crystal  case  functional  remark  energy relative to AbbA BcA stacking [meV per unit cell]
a parallel bilayer of MgCl2 on GaS midway between AbbA BcA and AbbA CaB stacking  sites lettered from the bottom, anions in capitals, strained to a common lattice  HSE06-D3(BJ) on r2SCAN+rVV10 geometries  not checked against measurements; sensitive to the layer spacing, which this method didn't relax  12.75